PBEsol on HSE06 geometries predicts that a substitutional Co atom in cubic C (space group No. 227) (charge 0, spin 1/2, about C2v symmetry, nucleus: Co with 4 C at 1.73 to 1.75 Å, part of the defect and with the most spin) (remark: transition-metal guests' couplings missed their lab check; the orbital term is left out, and may be large) has an isotropic ⁵⁹Co hyperfine coupling a of -16.6 MHz and an axial ⁵⁹Co hyperfine coupling b (A∥ = a + 2b) of -121 MHz.
RPBE predicts that Be (space group P63/mmc) (in shear on (0001) along [1-100], other stresses relaxed) has a true shear stress (at 14.9% shear strain) of 16.1 GPa, a true shear stress (at 15.8% shear strain) of 15.4 GPa and a true shear stress (at 17.5% shear strain) of 12.2 GPa.
harmonic transition-state theory on optB88-vdW//rev-vdW-DF2 gives CH$_{2}$CHCCH(ads) → CHCHCCH(ads) + H(ads) on the Ir(100) surface (remark: the same calculation in rev-vdW-DF2 missed its lab check on barriers) a log10 of the forward rate constant in s⁻¹ (200 °C) of 10.2, a log10 of the forward rate constant in s⁻¹ (300 °C) of 10.7, a log10 of the forward rate constant in s⁻¹ (400 °C) of 11.1, a log10 of the backward rate constant in s⁻¹ (300 °C, per site at unit coverages) of 7.6 and a log10 of the reaction probability per collision from the gas (300 °C) of 0.0.
rev-vdW-DF2 gives Os(CO)4Cl2 (solid) (C2/c molecular crystal with 2 formula units in the primitive unit cell) a mean Os-Cl bond length of 2.442 Å, a mean Os-C bond length of 1.952 Å, a shortest intermolecular O-O contact of 2.79 Å, a shortest intermolecular O-C contact of 3.07 Å, a shortest intermolecular Cl-C contact of 3.51 Å and a shortest intermolecular Os-Cl contact of 4.33 Å.
HSE06 on r²SCAN geometries gives an In atom (bonded to 5 O; 3.87 Å from the defect) at an O vacancy (charge +2; the missing O was bonded to 3 In; nearest metals In at 1.9 Å, In at 2.1 Å, In at 3.0 Å, In at 3.6 Å and In at 3.7 Å) in non-crystalline In-Zn oxide of metal composition In:Zn = 5:1 (remark: such values missed their lab check, which had only other elements; a learned potential made the glass; includes a lasting rearrangement of the glass) a quadrupole coupling C_Q of ¹¹⁵In of -194 MHz.
CCSD(T)//ωB97X-D3(BJ) predicts that the dissociation of gaseous WF$_{4}$(OH) into WF$_{4}$ and OH (remark: not checked against measurements) has a bond dissociation energy at 0 K of 3.90 eV.
r²SCAN+rVV10 predicts that polar orthorhombic (Pca21) ZrO2 with Sn on 6.25% of the cation sites (clamped to the polar phase's (111) plane at 0% biaxial strain, in its own lowest orientation, one quasi-random Zr30Sn2O64 cell) has an effective coordination number of Sn of 6.4, a mean bond length of Sn of 2.113 Å, an effective coordination number of Zr of 6.7, a mean bond length of Zr of 2.145 Å, an effective coordination number of O of 3.4 and a mean bond length of O of 2.142 Å.
PBE0-D3(BJ)//ωB97X-D3(BJ) predicts that gaseous RuO(CH3N(CH3)NH)F3 (remark: spin-contaminated) has an energy of the triplet relative to the singlet of 22.6 kJ/mol.